crystal; space group; functional; zz component of the K electric-field-gradient tensor in its principal axis system [×10²¹ V/m²]; η of the EFG at K; size of the K NMR quadrupolar coupling C_Q [MHz]; highest-frequency K NQR line [MHz]; zz component of the Nb electric-field-gradient tensor in its principal axis system [×10²¹ V/m²]; η of the EFG at Nb
KNbH2Cl8; P-1; r2SCAN+rVV10; 0.55; 0.88; 0.804; 0.451; 3.17; 0.48